Simulation summary

1. amorphous indium tungsten oxide (In:W = 14:1 in atomic ratio) with interstitial hydrogen, 156-atom sample no. 3: DD-PBE0 + transition-state theory with r²SCAN prefactors (remark: a learned potential made the glass; the activation energy is too high, to judge by measurements on In-Ga-Zn oxides) E$_{a}$ from an Arrhenius fit of the defect diffusivity over 100–400 °C, charge state +1 1.26 eV, log D$_{0}$ (base 10, D$_{0}$ in cm²/s) from the Arrhenius relation D = D$_{0}$ exp(-E$_{a}$/kT), q = +1, 100 to 400 °C -2.0
2. interstitial H in amorphous In-Ga oxide (In:Ga = 1:2), 180-atom sample no. 2: HSE06 + transition-state theory with r²SCAN prefactors (remark: a learned potential made the glass; the activation energy is too high, to judge by measurements) E$_{a}$ from an Arrhenius fit of the defect diffusivity over 100–400 °C, charge state +1 1.10 eV, log D$_{0}$ (base 10, D$_{0}$ in cm²/s) from the Arrhenius relation D = D$_{0}$ exp(-E$_{a}$/kT), q = +1, 100 to 400 °C -1.9
3. interstitial H in amorphous In-Hf oxide (In:Hf = 5:1), mean over samples: HISS + transition-state theory with r²SCAN prefactors (remark: a learned potential made the glass; the activation energy is too high, to judge by measurements on In-Ga-Zn oxides) E$_{a}$ from an Arrhenius fit of the defect diffusivity over 100–400 °C, charge state +1 1.39 eV
4. an O vacancy in amorphous In-Zn oxide (In:Zn = 1:2), 156-atom sample no. 5: HSE06 + transition-state theory with r²SCAN prefactors (remark: a learned potential made the glass; not checked against measurements; corrected for the glass's own relaxation) E$_{a}$ from an Arrhenius fit of the defect diffusivity over 100–400 °C, charge state +2 1.48 eV, log D$_{0}$ (base 10, D$_{0}$ in cm²/s) from the Arrhenius relation D = D$_{0}$ exp(-E$_{a}$/kT), q = +2, 100 to 400 °C 0.1
5. amorphous indium silicon oxide (In:Si = 14:1 in atomic ratio) with interstitial hydrogen, 152-atom sample no. 3: DD-PBE0 + transition-state theory with r²SCAN prefactors (remark: a learned potential made the glass; the activation energy is too high, to judge by measurements on In-Ga-Zn oxides) E$_{a}$ from an Arrhenius fit of the defect diffusivity over 100–400 °C, charge state +1 1.28 eV, log D$_{0}$ (base 10, D$_{0}$ in cm²/s) from the Arrhenius relation D = D$_{0}$ exp(-E$_{a}$/kT), q = +1, 100 to 400 °C -1.2
6. V_O in a-In-Ga-Zn-O (In:Ga:Zn = 4:1:1), 174-atom sample no. 1: HSE06 (relaxed in HSE06) + transition-state theory with r²SCAN prefactors (remark: a learned potential made the glass; not checked against measurements) E$_{a}$ from an Arrhenius fit of the defect diffusivity over 100–400 °C, charge state +2 1.48 eV, log D$_{0}$ (base 10, D$_{0}$ in cm²/s) from the Arrhenius relation D = D$_{0}$ exp(-E$_{a}$/kT), q = +2, 100 to 400 °C -0.3
7. hydrogen interstitial (H_i) in a-InGaZnO$_{4}$ quenched at a rate of 270 K/ps, 168-atom sample no. 5: DD-PBE0 + transition-state theory with r²SCAN prefactors (remark: a learned potential made the glass; the activation energy is too high, to judge by measurements) E$_{a}$ from an Arrhenius fit of the defect diffusivity over 100–400 °C, charge state +1 0.87 eV, log D$_{0}$ (base 10, D$_{0}$ in cm²/s) from the Arrhenius relation D = D$_{0}$ exp(-E$_{a}$/kT), q = +1, 100 to 400 °C -2.2
8. amorphous gallium zinc oxide (Ga:Zn = 1:2 in atomic ratio) with interstitial hydrogen, 156-atom sample no. 6: HSE06 + transition-state theory with r²SCAN prefactors (remark: a learned potential made the glass; the activation energy is too high, to judge by measurements) E$_{a}$ from an Arrhenius fit of the defect diffusivity over 100–400 °C, charge state +1 1.03 eV, log D$_{0}$ (base 10, D$_{0}$ in cm²/s) from the Arrhenius relation D = D$_{0}$ exp(-E$_{a}$/kT), q = +1, 100 to 400 °C -1.4
9. amorphous indium tin oxide (In:Sn = 9:1 in atomic ratio) with interstitial hydrogen, 153-atom sample no. 1: HSE06 (relaxed in HSE06) + transition-state theory with r²SCAN prefactors (remark: a learned potential made the glass; the activation energy is too high, to judge by measurements on In-Ga-Zn oxides) E$_{a}$ from an Arrhenius fit of the defect diffusivity over 100–400 °C, charge state +1 1.31 eV, log D$_{0}$ (base 10, D$_{0}$ in cm²/s) from the Arrhenius relation D = D$_{0}$ exp(-E$_{a}$/kT), q = +1, 100 to 400 °C -0.2
10. interstitial hydrogen in amorphous indium gallium zinc oxide (In:Ga:Zn = 1:1:4), 156-atom sample no. 4: DD-PBE0 + transition-state theory with r²SCAN prefactors (remark: a learned potential made the glass; the activation energy is too high, to judge by measurements) E$_{a}$ from an Arrhenius fit of the defect diffusivity over 100–400 °C, charge state +1 0.94 eV, log D$_{0}$ (base 10, D$_{0}$ in cm²/s) from the Arrhenius relation D = D$_{0}$ exp(-E$_{a}$/kT), q = +1, 100 to 400 °C -1.9
11. an O vacancy in amorphous Ga2O3, 180-atom sample no. 1: HISS + transition-state theory with r²SCAN prefactors (remark: a learned potential made the glass; not checked against measurements) E$_{a}$ from an Arrhenius fit of the defect diffusivity over 100–400 °C, charge state +2 2.20 eV, log D$_{0}$ (base 10, D$_{0}$ in cm²/s) from the Arrhenius relation D = D$_{0}$ exp(-E$_{a}$/kT), q = +2, 100 to 400 °C -0.1
12. amorphous indium silicon oxide (In:Si = 5:1 in atomic ratio) with interstitial hydrogen, 155-atom sample no. 4: HSE06 + transition-state theory with r²SCAN prefactors (remark: a learned potential made the glass; the activation energy is too high, to judge by measurements on In-Ga-Zn oxides) E$_{a}$ from an Arrhenius fit of the defect diffusivity over 100–400 °C, charge state +1 1.36 eV, log D$_{0}$ (base 10, D$_{0}$ in cm²/s) from the Arrhenius relation D = D$_{0}$ exp(-E$_{a}$/kT), q = +1, 100 to 400 °C -1.0
13. an O vacancy in amorphous In-Ga-Zn oxide (In:Ga:Zn = 2:3:1), 174-atom sample no. 8: HISS + transition-state theory with r²SCAN prefactors (remark: a learned potential made the glass; not checked against measurements; corrected for the glass's own relaxation) E$_{a}$ from an Arrhenius fit of the defect diffusivity over 100–400 °C, charge state +2 1.60 eV, log D$_{0}$ (base 10, D$_{0}$ in cm²/s) from the Arrhenius relation D = D$_{0}$ exp(-E$_{a}$/kT), q = +2, 100 to 400 °C 0.1